Task: estimate the LAK on r2SCAN geometries result for a Ga atom (bonded to 5 O; 3.89 Å from the defect) at an O vacancy holding one H (charge +1; as H on metal; the missing O was bonded to 2 In and 2 Ga; nearest metals Ga at 1.6 Å, In at 2.2 Å, In at 2.3 Å, Ga at 2.6 Å and Ga at 3.6 Å) in amorphous In-Ga oxide (In:Ga = 1:1) (remark: such values missed their lab check; a learned potential made the glass).
Answer: ⁷¹Ga NMR quadrupolar coupling parameter C_Q 23.2 MHz

Task: estimate the rev-vdW-DF2 on r2SCAN+rVV10 geometries result for one N atom on free-standing monolayer h-BN, single B vacancy with 3 rim atoms replaced by O (remark: r2SCAN+rVV10 missed the one such barrier measured; the highest hop lies on one face, not in the crossing; the top is a crossing of two spin states, not a saddle; changing places with one of the sheet's atoms may be far easier; partly strain, at r2SCAN+rVV10's lattice constant).
Answer: transition-state energy for permeation relative to the free atom 0.56 eV, permeation transition-state energy relative to ½ N2 5.67 eV and TS energy for passing through the layer relative to the pristine-layer adatom 1.07 eV

Task: estimate the r²SCAN result for an O atom (bonded to 1 In and 3 Zn; 2.98 Å from the defect) at an O vacancy (charge 0; the missing O was bonded to 1 In and 3 Zn; nearest metals Zn at 1.5 Å, Zn at 1.6 Å, Zn at 1.6 Å, In at 2.4 Å and Zn at 3.6 Å) in amorphous In-Ga-Zn oxide (In:Ga:Zn = 1:1:4) (remark: such values missed their lab check; a learned potential made the glass).
Answer: NQCC C_Q for ¹⁷O -3.23 MHz and asymmetry ηQ of the quadrupole coupling tensor 0.37

Q: What does PW6B95-D3(BJ)//ωB97X-D3(BJ) give for a gas-phase intermediate of the ligand exchange TaI5 + Al(N(CH3)2)3 → Ta(N(CH3)2)I4 + Al(N(CH3)2)2I (on the singlet surface, new bonds made with the old ones still present) (remark: not checked against measurements)?
A: The enthalpy at 298 K with respect to the infinitely separated reactants is -130.5 kJ mol⁻¹.

Q: What does HSE06 ΔSCF on r2SCAN+rVV10 geometries give for a surface Si atom (bonded to 3 C, and to O of the adsorbate; 0.1 Å above the adsorbate-free surface's top heavy atom) beside reacted H2O (split into OH (on Si) and H (on C)) on clean 4H-SiC(11-20) surface (coverage 0.93 × 10¹⁴ cm⁻²) (remark: other products may be lower)?
A: The Si 2p3/2 BE (vs. E_vac of the adsorbate-free surface, one-point calibration to experiment) is 105.35 eV and the Si 2p3/2 BE shift from the substrate signal is -0.21 eV.

Q: What does r2SCAN with half a core hole give for an O atom (of a hydroxyl; neighbours Ga at 1.93 Å (which has 5 O), Zn at 2.08 Å (5 O), Zn at 2.16 Å (5 O); H at 0.973 Å; 0.97 Å from the defect) at interstitial H (charge +1; as a hydroxyl; nearest metals Zn at 2.4 Å, Ga at 2.4 Å, Ga at 2.5 Å, Zn at 2.6 Å and Ga at 2.7 Å) in amorphous Ga-Zn oxide (Ga:Zn = 2:1) (1 eV broadening, energy scale calibrated to ZnO's measured peak) (remark: such values missed their lab check; a learned potential made the glass)?
A: The O K-edge absorption onset at a cross section of 0.25 Mb is 534.58 eV, the O K-edge XAS centroid (528–548 eV) is 540.16 eV, the O K-edge XAS peak position (1st of 2 peaks) is 538.3 eV and the energy position of oxygen K-edge XANES peak 2 of 2 is 540.5 eV.

Task: estimate the r2SCAN+rVV10 result for the reaction Si-O + H2 → Si-H + H-O of one molecule with one Si-O bond in a-MgSiO3 (at one typical 1.73 Å bond of the attacked SiO4 unit, leaving O shared by 2 Si and 1 Mg, its other bonds at 94° and 158° to this one) (remark: barely checked against measurements; a learned potential made the glass; other bonds change too; probably about 0.2 eV too low, to judge by coupled cluster on molecules; the search is unsure in glasses with a metal; a higher saddle may lie on the way).
Answer: transition-state energy relative to the gas-phase molecule and pristine glass 2.59 eV and barrier height from the molecule's lowest-energy configuration adjacent to the bond 1.55 eV

Q: What does RPBE//rev-vdW-DF2 give for the reaction H2* + Br* → HBr* + H* on Hf/N-terminated HfN(100) (remark: a lower path, on which other bonds change too, may exist; freeing the products takes more than this barrier; the path's real top is probably higher; probably too high; only an estimate, as no saddle converged; a reactant or product has no intact minimum)?
A: The ETS − EIS, with the reactants adsorbed separately as the initial state is 1.96 eV.

Task: estimate the r2SCAN+rVV10 result for the reaction H* + H* → H2(g) (recombinative desorption) at two neighbouring top atoms (N-H and N-H) on H-covered InN(000-1) (H on three top atoms in four, 1.30 nm² cell) (remark: this method missed its lab check on barriers; a spin crossing wasn't calculated; its electronic state is in doubt).
Answer: reverse barrier height with respect to the products in their adsorbed state 0.19 eV

Task: estimate the ωB97M-V/C-PCM//B3LYP-D4 result for the oxidation by aqueous H2O2 of the Si–Si bond in silicon modeled as a Si(SiH3)(OH)2–SiH3 cluster (1 additional explicit water molecule(s), etchant 1 mol/L, stepwise oxidation) (remark: this method missed its lab check).
Answer: relative Gibbs energy of the pre-reactive complex (25 °C, separated reactants as zero) 23.4 kJ mol⁻¹, free energy of TS1 with respect to the isolated reactants at 25 °C (Si–O formation with 2 H transfers) 109.4 kJ mol⁻¹, relative Gibbs energy of the intermediate adduct (25 °C, separated reactants taken as zero) 69.3 kJ mol⁻¹, ΔG(25 °C) for separated reactants → TS2 (Si–Si and O–O cleavage with Si–O formation and H transfer) 83.8 kJ mol⁻¹ and G_rel of the product complex (25 °C, reference: infinitely separated reactants) -536.8 kJ mol⁻¹

Q: What does BEEF-vdW on rev-vdW-DF2 geometries give for an ordered monolayer of the carboxylic acid C11H5F17O2 (R-COOH → RCOO* + ½ H2, R = 1H,1H,2H,2H-perfluorodecyl) on unmodified aluminum (111) (surface density 2.9 molecules per nm², 1 in each cell) (remark: not checked against measurements)?
A: The WF of the uncoated surface is 4.26 eV.

Task: estimate the rev-vdW-DF2 result for the band of the bend of OH bonded to Si (the lower in wavenumber of 2 such; one mode per cell) at the reacting site after the step O-Ru(EtCp)* + N2H4 → O-Ru(NHNH2)* + EtCpH (earlier: Ru(EtCp)(dmpd) binds at O-H and loses dmpd as Hdmpd; dmpd = 2,4-dimethylpentadienyl) on (101)-oriented alpha-cristobalite SiO2 with 4.9 Q3 Si-OH surface sites per nm² (simulation cell of 1.6 nm²) (remark: such values missed their lab check in r2SCAN+rVV10; the product may have lower forms).
Answer: harmonic wavenumber 1046 cm⁻¹